We ran rSCAN on a neutral W-on-Mo antisite defect (W_Mo) in WMo2Si6 (tungsten molybdenum silicide) in No. 21 (36-atom cell, from the pure elements) (remark: doubtful: it includes the strain energy of another functional's geometry) and found that its defect formation energy is 0.59 eV.
We ran DFT-PBEsol on a neutral Mo-site vacancy (V_Mo) (site 2 of 3) in TaMoN2 (tantalum molybdenum nitride) in No. 143 (36-atom cell, from the pure elements) and found that its defect formation energy is -0.59 eV.
When a neutral V-on-Mg antisite (site 1 of 2) in Mg2GaVP4 in I-4 (32-atom cell, from the pure elements) is calculated with MACE-MPA-0 (machine-learned potential), the defect formation energy is 0.85 eV.
We ran PET-OMat-S (machine-learned potential) on a neutral Al-on-In antisite defect (Al_In) in Al3InSb4 (aluminum indium antimonide) in No. 215 (32-atom cell, from the pure elements) and found that its defect formation energy is -0.13 eV.
When a neutral Se-on-Sb antisite defect (Se_Sb) in a sheet of SbScSeTe2 (35-atom cell, from the pure elements) is calculated with DFT-r2SCAN, the defect formation energy is 1.68 eV.
When a neutral O vacancy (site 2 of 5) in MgZn4O5 in R3m (30-atom cell, from the pure elements) is calculated with optB88-vdW (remark: doubtful: it includes the strain energy of another functional's geometry), the defect formation energy is 5.87 eV.
We ran DFT-PBEsol on a neutral Ag vacancy in Li2AgAuO2 in Fmmm (36-atom cell, from the pure elements) and found that its defect formation energy is 0.85 eV.
We ran optB86b-vdW on a neutral Ge-site vacancy (V_Ge) (site 1 of 2) in Ge5N8Si in No. 82 (28-atom cell, from the pure elements) (remark: doubtful: it includes the strain energy of another functional's geometry) and found that its defect formation energy is 7.99 eV.
When a neutral Nb-site vacancy (V_Nb) (site 1 of 3) in TaNb3N4 (tantalum niobium nitride) in No. 25 (32-atom cell, from the pure elements) is calculated with DFT-PBEsol, the defect formation energy is 2.18 eV.
When a neutral S-site vacancy (V_S) in Cd4SSe2Te in No. 156 (32-atom cell, from the pure elements) is calculated with DFT-PBE (remark: doubtful), the defect formation energy is 2.46 eV.
When a neutral S-site vacancy (V_S) (site 2 of 3) in Mo2S3Se in No. 25 (24-atom cell, from the pure elements) is calculated with r2SCAN+D3(BJ), the defect formation energy is 3.30 eV.
When a neutral Mo-site vacancy (V_Mo) (next to 3 S and 3 Se) in Mo2SSe3 in No. 156 (24-atom cell, from the pure elements) is calculated with PBE+D3(BJ), the defect formation energy is 5.83 eV.
When the neutral N interstitial (N_i) in Cu-Au compound Cu3Au5 in No. 139 (32-atom cell, Au-rich) is calculated with PW91 (remark: doubtful: it includes the strain energy of another functional's geometry), the defect formation energy is 2.87 eV.
When a neutral Sn vacancy (site 2 of 2) in Sn2GeSi3N8 in Pm (28-atom cell, from the pure elements) is calculated with DFT-PBE, the defect formation energy is 7.20 eV.
We ran DFT-PBEsol on a neutral Si-on-Mg antisite defect (Si_Mg) in beta-NaFeO2-type MgN2Si (32-atom cell, from the pure elements) and found that its defect formation energy is 4.11 eV.
We ran DFT-PBEsol on a neutral Ga interstitial in AgCuGa2O4 in P-6m2 (32-atom cell, from the pure elements) and found that its defect formation energy is 2.55 eV.
We ran DFT-PBEsol on a neutral Pt-on-Ru antisite defect (Pt_Ru) in Ru-Pt compound Ru3Pt in No. 221 (32-atom cell, Pt-rich) (remark: doubtful) and found that its defect formation energy is -0.06 eV.
When a neutral In-on-Sb antisite in In2AsSb in P3m1 (under +1% of biaxial strain in the (0001) plane, 36-atom cell, from the pure elements) is calculated with DFT-PBE (remark: doubtful), the defect formation energy is 1.19 eV.
When a neutral Ge-site vacancy (V_Ge) in GeSb2Se4 in No. 166 (28-atom cell, from the pure elements) is calculated with PET-OMat-S (machine-learned potential), the defect formation energy is 0.47 eV.
When a neutral Ge-site vacancy (V_Ge) (site 3 of 3) in Ge3Si in No. 166 (32-atom cell, Si-rich) is calculated with DFT-r2SCAN (remark: doubtful: it includes the strain energy of another functional's geometry), the defect formation energy is 2.89 eV.
We ran DFT (LDA) on a neutral Sn-on-Si antisite defect (Sn_Si) (site 4 of 4) in Ge5Si4Sn in No. 8 (30-atom cell, from the pure elements) (remark: doubtful: it includes the strain energy of another functional's geometry) and found that its defect formation energy is 0.05 eV.
We ran DFT-PBE on a neutral N-site vacancy (V_N) in MoW2N3 (molybdenum tungsten nitride) in No. 155 (24-atom cell, from the pure elements) and found that its defect formation energy is -0.17 eV.
When a neutral Si interstitial (Si_i) in Ge3Si5 in No. 6 (32-atom cell, Ge-rich) is calculated with DFT-PBEsol (remark: doubtful: it includes the strain energy of another functional's geometry), the defect formation energy is 3.01 eV.
When a neutral O vacancy in Ba2TiSnO6 in Fm-3m (30-atom cell, from the pure elements) is calculated with DFT-PBEsol, the defect formation energy is 3.79 eV.
We ran DFT-PBEsol on the neutral O interstitial (O_i) in AsB6Ga in No. 5 (32-atom cell, from the pure elements) (remark: doubtful: it includes the strain energy of another functional's geometry) and found that its defect formation energy is -1.30 eV.
When a neutral Sc-on-Li antisite defect (Sc_Li) (4-fold site) in LiScS2 (lithium scandium sulfide) in No. 156 (36-atom cell, from the pure elements) is calculated with SevenNet-l3i5+D3(BJ) (machine-learned potential), the defect formation energy is 0.04 eV.
We ran DFT-r2SCAN on a neutral Al-on-Ni antisite defect (Al_Ni) in Ni-Cu-Al compound Ni4CuAl5 in No. 83 (30-atom cell, from the pure elements) and found that its defect formation energy is 1.81 eV.
When a neutral N vacancy (next to 4 Ti and 2 Zr) in ZrTiN2 in Pmmn (32-atom cell, from the pure elements) is calculated with SevenNet-l3i5 (machine-learned potential), the defect formation energy is 2.83 eV.
When a neutral Ge-site vacancy (V_Ge) (next to 3 Si and 1 Sn) in Ge5Si2Sn in No. 156 (32-atom cell, from the pure elements) is calculated with DFT-r2SCAN, the defect formation energy is 1.85 eV.
When a neutral N vacancy in Ge3N4 in I-43d (28-atom cell, N-rich) is calculated with DFT-r2SCAN (remark: doubtful: it includes the strain energy of another functional's geometry), the defect formation energy is 2.98 eV.
When a neutral N-site vacancy (V_N) (site 2 of 4) in GeN4Si2 in No. 11 (28-atom cell, from the pure elements) is calculated with PET-OMat-S (machine-learned potential), the defect formation energy is 4.03 eV.
We ran PET-OMat-S (machine-learned potential) on a neutral N interstitial in β-Sn3N4 in P63/m (28-atom cell, Sn-rich) and found that its defect formation energy is 0.61 eV.